First-principles data

compound; symmetry; system; theory; remark; result
InGaZnO4; P2/m; Li on Zn's site, with its cations ordered, in its lowest form at each charge; DFT-HSE06; "the supercell may bias an open shell's anisotropy; not checked against measurements"; "formation energy sensitivity to equibiaxial tensile strain in the (001) plane for the defect with charge 0, ∂E_form/∂ε 21 meV/%; strain coefficient of the formation energy for uniaxial stress along [100], tension positive, charge state q = 0 -5 meV/%"
HF-mediated In–N bond scission in the InN model cluster In(OH)F(H2O)-NHIn(OH)2(H2O) in water; -; 3 additional explicit water molecules, 1 M etchant, pathway in which the metal first binds the incoming group; LC-ωPBE-D3(BJ)/SMD//B3LYP-D4; "this method missed its lab check; the change with temperature is unreliable; the metal has fewer neighbors than in many solids, so may react far more easily than its film; the metal may hold too few waters; ωB97M-V's barriers on metals are below measured ones; forms with a further bridge, which can be much lower, were left out"; log10(k_Eyring/s⁻¹) per bond at 80 °C with 1 mol/L etchant 3.7
a-HfO2 slab with 6.7 surface OH per nm²; -; "reaction [C5H7O2]* + HfCp2Me2 → Me* + [C5H7O2]Hf(C5H5)2Me* (HfCp2Me2 = bis(cyclopentadienyl)dimethylhafnium) at a full inhibitor layer of acetylacetone (enol) (bound by Hacac + OH* → C5H7O2* + H2O; 3.3 per nm²), less one molecule per cell,, 1.19 nm² of surface per supercell"; r2SCAN+rVV10; "not checked against measurements; a product has no bond to the surface, and might desorb; one patch of a glass that a learned potential made"; reaction energy to the adsorbed products, relative to the separated reactants 0.08 eV
pristine GaN (10-10) facet; -; "surface Ga atom (bonded to 3 N, and to Cl of the adsorbate; level with the adsorbate-free surface's top heavy atom) beside reacted MoO2Cl2 (split into ClMoO2 (on Ga and N) and Cl (on Ga)), adsorption density 1.01 nm⁻²"; PBEsol ΔSCF on r2SCAN+rVV10 geometries; "its lab check passed, but had no case like this; its calibration, in a metal, may not carry over; other products may be lower"; binding energy E_b of the gallium 2p3/2 level with respect to the vacuum level of the surface without adsorbates (calibrated to one measured line) 1122.35 eV